| formula | space group | method | modulus of rigidity (G) [GPa] | E-modulus [GPa] | Poisson's ratio (μ) | density [g/cm3] | bulk modulus (K) [GPa] | universal anisotropy |
|---|---|---|---|---|---|---|---|---|
| Y2CoC | Immm | r2SCAN+rVV10 | 40.6 | 102 | 0.26 | 5.10 | 66.1 | 1.4 |
| yttrium ruthenium iridium germanide (YRuIrGe2) | I-4m2 | DFT-r2SCAN | 81.2 | 208 | 0.28 | 9.97 | 157 | 0.11 |